Calculated properties

Within r2SCAN+D3(BJ)-ATM, LaScIn2N4 [C2/m] is found to have an energy of formation of -0.9 eV per atom.

ScB3N4 [P-4m2] was studied in optB86b-vdW, where its energy of formation equals -1.0 eV per atom.

Within OFR2, WHfSe3Te [P3m1] (remark: doubtful: it includes the strain energy of another functional's geometry) is found to have an energy of formation of -0.7 eV per atom.

Ga4Al2BSb7 [R3m] was studied in HSE (remark: doubtful: it includes the strain energy of another functional's geometry), where its energy of formation equals -0.1 eV per atom.

MgLuZn [P-62m] was studied in BEEF-vdW, where its energy of formation equals -0.2 eV per atom.

Rb3SeO4F [P-43m] was studied in r²SCAN, where its energy of formation equals -1.8 eV per atom.

Within MS2, NaCl-type sodium bromide (remark: doubtful: it includes the strain energy of another functional's geometry) is found to have an energy of formation of -1.7 eV per atom. Measurements on NaBr (Fm-3m) find a formation enthalpy of -361.41 kJ/mol (single crystal, 298.15 K, solution calorimetry).

Within HSE, germanium carbide [Ama2] is found to have an energy of formation of 0.9 eV per atom.